DFT results

Ag₂GeS₂Te [#44], (010) surface plane, film thickness 17.8 Å by HSE => average nearest-neighbor distance 2.377 angstrom, slab thickness between the outermost nuclei 15.97 angstrom, shortest interatomic distance 2.173 angstrom